{"formula": "TiAl", "sg": "I41/amd", "xc": "DFT-PBEsol", "bulk modulus [GPa]": 118, "lab value": "TiAl (γ, P4/mmm): bulk modulus = 110 GPa (298 K)"}
{"formula": "half-Heusler MgNiBi", "sg": "F-43m", "xc": "PET-OMAD-S (machine-learned potential)", "bulk modulus [GPa]": 72}
{"formula": "orthorhombic silicon disulfide", "xc": "PBE+D3(BJ)", "bulk modulus [GPa]": 17}
{"formula": "rock-salt tin telluride", "xc": "DFT-PBEsol", "bulk modulus [GPa]": 47, "lab value": "bulk modulus = 42 GPa (rock-salt)"}